Simulation summary

Q: What does DFT-r2SCAN give for the (101) surface of FeAl2Si (P42/mnm)?
A: The surface energy is 1.5 J/m².

Q: What does r2SCAN+rVV10 give for the (111) surface of YRhSi2 (Cmcm)?
A: The surface energy is 1.7 J/m².

Q: What does DFT-r2SCAN give for the (101) tetragonal Mg3Hf2TiPt6 surface (I4/mmm, tetragonal)?
A: The surface energy is 1.5 J/m².

Task: estimate the DFT-r2SCAN result for the (100) monoclinic Be2Ge5N8 surface (C2/m, monoclinic).
Answer: surface energy 1.2 J/m²

Task: estimate the r2SCAN+rVV10 result for the (21-30) hexagonal ordered Ga0.5Al0.5SiAs surface (P6_3mc, hexagonal).
Answer: surface energy 1.2 J/m²

Q: What does DFT-r2SCAN give for the (11-4) surface of NaLi2BaYCd2Sb4 (P21/m)?
A: The surface energy is 0.5 J/m².

Q: What does DFT-r2SCAN give for the (0001) surface of Ni3Be2Si2 (R3m) (no spin)?
A: The surface energy is 1.8 J/m².

Q: What does r2SCAN+rVV10 give for the (001) monoclinic SbTe5 surface (P2/m, monoclinic)?
A: The surface energy is 0.5 J/m².

Task: estimate the DFT-r2SCAN result for the (101) orthorhombic Ta10Ga5GeC2 surface (Pmma, orthorhombic).
Answer: surface energy 2.4 J/m²

Q: What does DFT-r2SCAN give for the (101) monoclinic Ca6SiBi2 surface (P2_1/c, monoclinic) (remark: perhaps lowered by a distortion)?
A: The surface energy is 0.5 J/m².

Task: estimate the r2SCAN+rVV10 result for the (100) cubic YIr3B surface (Pm-3m, cubic).
Answer: surface energy 2.7 J/m²

Task: estimate the DFT-r2SCAN result for the (011) orthorhombic Na2AlNbO5 surface (Ima2, orthorhombic).
Answer: surface energy 1.0 J/m²

Q: What does r2SCAN+rVV10 give for the (11-1) surface of InAs2Se6 (C2/c)?
A: The surface energy is 0.2 J/m².

Q: What does r2SCAN+rVV10 give for the (01-1) triclinic nitrosonium hexafluorophosphate surface (P1, triclinic)?
A: The surface energy is 0.2 J/m².

Q: What does DFT-r2SCAN give for the (100) tetragonal Nb2Ni surface (P4_2/mnm, tetragonal)?
A: The surface energy is 2.7 J/m².

Q: What does r2SCAN+rVV10 give for the (001) triclinic Ti(NH3)2(CH4)F4·H2O surface (P1, triclinic) (terminated at a different atomic plane)?
A: The surface energy is 0.1 J/m².

Q: What does DFT-r2SCAN give for the (102) orthorhombic AgSn3 surface (Pmmm, orthorhombic)?
A: The surface energy is 0.3 J/m².

Q: What does DFT-r2SCAN give for the (110) surface of Ag2AuGe2Si3P6 (Cm) (remark: may be polar)?
A: The surface energy is 1.0 J/m².

Q: What does DFT-r2SCAN give for the (3-2-12) rhombohedral BaSr3In6Ga2Ge15 surface (R3, rhombohedral) (remark: perhaps lowered by a distortion)?
A: The surface energy is 0.7 J/m².

Task: estimate the DFT-r2SCAN result for the (110) cubic BeCo2S4 surface (Fd-3m, cubic) (spin polarization neglected) (remark: may be polar).
Answer: surface energy 1.1 J/m²

Task: estimate the r2SCAN+rVV10 result for the (11-1) surface of P4O6Se (P21/c).
Answer: surface energy 0.2 J/m²

Task: estimate the DFT-r2SCAN result for the (120) monoclinic KGeNbO5 surface (P2_1/c, monoclinic).
Answer: surface energy 0.9 J/m²

Task: estimate the DFT-r2SCAN result for the (21-30) hexagonal Li2CoSi3 surface (P6_3/mmc, hexagonal) (spin polarization neglected).
Answer: surface energy 1.1 J/m²

Q: What does DFT-r2SCAN give for the (111) tetragonal Si2BP surface (I-42d, tetragonal) (remark: may be polar)?
A: The surface energy is 1.9 J/m².